Computed values

Ta6Ru5Rh, (100) film, about 12 Å thick ({110} on the underlying tetragonal axes), with Mn for the outermost Ru
functional: HSE03
density of states within about 0.2 eV of the Fermi level: 0.614 states/eV per atom
spin polarisation near the Fermi level: -15.36 %
largest spin moment on one atom: 4.128 μB

(010)-oriented Sr2GdO4 surface [Pbam], 5.0-Å-thick slab
functional: PBEsol+SOC
density of states within about 0.2 eV of the Fermi level: 0.522 states/eV per atom
largest spin moment on one atom: 6.537 μB
largest orbital moment on one atom, in size: 0.050 μB

(100)-oriented RhCo2 surface [P4/nmm], 5.2-Å-thick slab
functional: PBEsol
density of states within about 0.2 eV of the Fermi level: 1.385 states/eV per atom
spin polarisation near the Fermi level: -35.86 %
largest spin moment on one atom: 1.964 μB

NiNbP2 [P63/mmc]
functional: HSE12
density of states within about 0.2 eV of the Fermi level: 0.276 states/eV per atom